First-principles data

Task: estimate the LC-ωPBE-D3(BJ)/SMD//B3LYP-D4 result for the aqueous cleavage of the Hf-N bond of Hf(OH)3-NH2 (a cluster model of the oxidised surface of a nitride of Hf) by acid hydrolysis with H3O⁺ (3 further explicit waters, etchant at 1 mol/L, hydrolysis) (remark: this method missed its lab check; includes the metal's uptake of water; the metal may hold too few waters).
Answer: reactant-complex free energy at 25 °C, referenced to the free reactants -134.9 kJ/mol, ΔG‡ (Hf–N cleavage, 25 °C, vs. separated reactants) -85.6 kJ/mol and Gibbs free energy change from the separated reactants to the product complex at 25 °C -147.2 kJ/mol

Q: What does r2SCAN+rVV10 give for a gain peak (mostly the umbrella of CH3 bonded to Si) in the infrared difference spectrum (after less before, reacting groups only, field normal to the surface, 20 cm-1 line width) of the step SiMe3(NMe2) → SiMe3* + NMe2* on clean MgO(100) slab (1.4 nm² cell) (remark: such values missed their lab check in r2SCAN+rVV10; the product may have lower forms)?
A: The band position (harmonic approximation) is 1271 cm-1.

Q: What does ωB97X-D3(BJ) give for the transition structure for formation of IrCl2I and SiH2ClI via gas-phase ligand exchange of IrCl3 with SiH2I2 (triplet path)?
A: The forming Si–Cl bond length is 2.32 angstrom and the Mayer bond order between the bond-forming Si and Cl atoms is 0.68.

Q: What does rev-vdW-DF2 give for the band of the symmetric Si-C stretch of CH3 bonded to Si (one mode per cell) at the reacting site after the step O-H* + SiMe2(NMe2)2 → O-SiMe2(NMe2)* + HNMe2 on (0001)-oriented α-Al2O3 with a hydroxylated surface (15.3 bridging OH sites/nm²) (1.4 nm² cell) (remark: the product may have lower forms)?
A: The mean length of the bonds involved in the stretch is 1.885 angstrom.

Task: estimate the rev-vdW-DF2 result for CHCF2 adsorbed on Rh(100).
Answer: net QTAIM charge on the adsorbate -0.48 e, work function change upon adsorption at one adsorbate per 1.16 nm² 0.17 eV and largest harmonic frequency of the adsorbed species 2928 cm-1

Q: What does DD-r2SCAN give for v_Si-P_Si in 4H-carborundum (on the hexagonal site of Si and the quasi-cubic site of Si, net spin 2 μB at charge -1 and 1 μB at charge -2)?
A: The ΔQ (-1/-2) is 0.72 amu^½ Å and the largest atomic displacement between the -1 and -2 charge states is 0.07 angstrom.

Task: estimate the LAK on r2SCAN geometries result for a Zn atom (bonded to 4 O; 2.86 Å from the defect) at an O vacancy (charge +2; the missing O was bonded to 1 Ga and 2 Zn; nearest metals Zn at 2.3 Å, Zn at 2.4 Å, Zn at 2.9 Å, Ga at 3.0 Å and Ga at 3.1 Å) in amorphous oxide with a metal composition of In:Ga:Zn = 1:3:6 (remark: such values missed their lab check; a learned potential made the glass; includes a lasting rearrangement of the glass).
Answer: C_Q(⁶⁷Zn) 30.6 MHz

Q: What does harmonic transition-state theory on RPBE//rev-vdW-DF2 give for the reaction SiH* → H* + Si* on Si-terminated Mo3Si(110) precovered with 14.8 Si per nm² (1.35 nm² cell) (remark: the surface itself rearranges; the layer has a lower arrangement that the search missed)?
A: The log10 of the reverse reaction rate per site in s⁻¹ at unit coverages and 300 °C is 7.0.

Task: estimate the RPBE result for Co substituting for Si at the Σ11 (113)[1-10] symmetric tilt grain boundary in fluorite NiSi2 (one solute atom per 0.72 nm²) (remark: not checked against measurements).
Answer: energy change on moving the solute from a substitutional site in bulk NiSi2 to the most stable segregation site -0.35 eV

Q: What does harmonic transition-state theory on optB88-vdW//rev-vdW-DF2 give for the reaction MoCp(CO)2(NO)* → MoCp(CO)2* + NO* on Mo(321) precovered with 1.8 (Cp) per nm² (1.67 nm² cell) (remark: the same calculation in rev-vdW-DF2 missed its lab check on clean surfaces' barriers; the saddle has no imaginary mode on a rigid slab; may be too fast, as any rise to the separated fragments isn't counted)?
A: The log10(reaction probability per collision from the gas) at 300 °C, site blocking by the layer ignored is 0.0.

Task: estimate the DFT-HSE06 result for C on O's site in HfO2 (Pca21) (on the O site with 4 Hf neighbours at a mean 2.18 Å, net spin 1 μB at charge +3 and 0 μB at charge +2) (remark: it has rearranged away from the named sites; such energies were too low in their lab check).
Answer: vertical PL energy, conduction band electron captured by the defect at q = +3 2.01 eV, vertical photoionisation energy for electron release from charge state +2 4.38 eV, vertical optical emission energy, defect to valence band, charge +2 before capture 1.71 eV and vertical photoionisation energy for hole release from charge state +3 4.08 eV

Task: estimate the HSE06 ΔSCF on r2SCAN geometries result for an O atom (neighbours Ga at 1.84 Å (which has 4 O), Zn at 1.96 Å (4 O), Zn at 2.02 Å (4 O), Ga at 2.12 Å (4 O); 2.95 Å from the defect) at an O vacancy holding one H (charge +1; as H on metal; the missing O was bonded to 2 Ga and 1 Zn; nearest metals Zn at 1.9 Å, Ga at 2.0 Å, Ga at 2.4 Å, Zn at 3.2 Å and Ga at 3.3 Å) in gallium zinc oxide (amorphous, 1 Ga per 2 Zn) (remark: not checked against measurements; a learned potential made the glass; without the cell's charged background, about 0.2 eV higher per unit of positive charge).
Answer: O 1s core-level binding energy shift relative to the O average in the defect-free film 0.54 eV

Q: What does LAK ΔSCF on r2SCAN geometries give for an In atom (with a share of the trapped electrons; neighbours O at 2.17, 2.19, 2.19 and 2.36 Å; nearest metal In at 2.88 Å; 2.01 Å from the defect) at an O vacancy holding one H (charge -1; as H on metal; the missing O was bonded to 3 In; nearest metals In at 1.9 Å, In at 2.0 Å, In at 2.4 Å, In at 3.0 Å and Ga at 3.5 Å) in amorphous In-Ga-Zn oxide (In:Ga:Zn = 3:2:1) (remark: not checked against measurements; a learned potential made the glass; metals trap two of the electrons, and in HSE06 such forms are almost never as stable as charge +1; without the cell's charged background, about 0.2 eV higher per unit of positive charge)?
A: The In 3d core-level binding energy shift relative to the In average in the defect-free film is -0.22 eV.

Task: estimate the G0W0@ωB97X-D3(BJ)//ωB97X-D3(BJ) result for gaseous SeCl(NH2) (name: amidochloroselenium) (remark: not checked against measurements).
Answer: negative of the energy of occupied level 8 relative to vacuum, counted from the highest, degenerate levels grouped 21.5 eV, negative of the energy of occupied level 9 relative to vacuum, counted from the highest, degenerate levels grouped 25.4 eV and negative of the energy of occupied level 10 relative to vacuum, counted from the highest, degenerate levels grouped 28.3 eV

Q: What does DFT-r2SCAN give for vacancy-mediated Fe diffusion in molybdenum hemicarbide (Mo2C) (Pbcn, orthorhombic) (on Mo's site, paired with a vacancy of Mo, axes a < c < b)?
A: The Q_Bader(Fe), lowest-energy state is 0.65 e, the m_Fe, lowest-energy state is 2.55 μ_B, the relaxation volume in the lowest-energy state is -7.1 Å^3 and the d_min(Fe-C) in the lowest-energy configuration is 1.99 angstrom.

Task: estimate the DFT-r2SCAN result for an In atom (bonded to 5 O and 1 H; to 5 O without the defect; 2.26 Å from the defect) at an O vacancy holding one H (charge +1; as H on metal; the missing O was bonded to 1 In and 2 Ga; nearest metals Ga at 1.8 Å, In at 2.3 Å, Ga at 3.0 Å, Ga at 3.6 Å and Ga at 3.7 Å) in indium gallium oxide (amorphous, 1 In per 5 Ga) (remark: not checked against measurements; a learned potential made the glass; includes a lasting rearrangement of the glass; without the cell's charged background, about 0.2 eV higher per unit of positive charge; with the core hole its sign may differ).
Answer: initial-state ΔBE(In 1s) vs. the In mean in the defect-free film -0.11 eV and In 1s binding energy shift without final-state effects, relative to the same atom in the absence of the defect 0.01 eV